Simulation summary

amorphous SiO$_2$ with 4.1 OH/nm², methoxo(methyl)bis(methylcyclopentadienyl)hafnium adsorbed on a full inhibitor layer of bis(dimethylamino)dimethylsilane (bound by SiMe2(NMe2)2 + H* → SiC4H12N* + C2H7N; 2.1 per nm²), 1.45 nm² cell, gas at 10 Pa by transition-state theory on optB88-vdW//r2SCAN+rVV10 (remark: not checked against measurements; one patch of a glass that a learned potential made; the slab has a lower form; with estimated vibrations) -> log₁₀ of the equilibrium fractional surface coverage of the undissociated molecule at 250 °C, reactions excluded -3.4